- CdTe2Zn [I-42d, tetragonal]: MACE-MPA-0 (machine-learned potential) ΔHf -0.49 eV atom⁻¹
- Ag2Ga3 [P-3m1, trigonal]: MACE-MPA-0 (machine-learned potential) elastic constant C44 4.14 GPa, Poisson's ratio νH in the Hill approximation 0.459, vL (polycrystal) 2.998 km/s, transverse sound velocity vt of the polycrystalline aggregate 0.825 km/s, elastic Debye temperature θD 103.8 K
- LaMg2 [Fd-3m, cubic], on the lattice of Mg2Y: HSE (remark: doubtful) electronic density of states near the Fermi level (within about 0.2 eV) 0.669 states/eV per atom
- S3Se2TeTi3 [R3, rhombohedral], +3.6% uniaxial strain along [0001]: r2SCAN+D3(BJ) electronic density of states near the Fermi level (within about 0.2 eV) 0.281 states/eV per atom, strain energy 2.865 meV atom⁻¹, uniaxial stress (tension positive) 1.077 GPa
- SrCu2O2 [I41/amd], -2% uniaxial strain along [001]: TM strain energy 2.861 meV atom⁻¹, uniaxial stress (tension positive) -3.192 GPa
- InRuZr2 [P4/mmm, tetragonal], at 16 GPa: GGA-PBEsol (remark: without LO-TO splitting) highest phonon wavenumber at q = 0 (without LO–TO splitting) 236 1/cm
- S2Se2SnV [P-3m1, trigonal], +2% biaxial strain in the (0001) plane: LDA (VWN) electronic density of states near the Fermi level (within about 0.2 eV) 0.417 states/eV per atom, DOS spin polarization near EF 75.45 %, largest single-site spin moment (m_max) 1.188 μ_B
- ZnHg3S4 [Amm2]: HSE calculated minimum vertical band gap 0.889 eV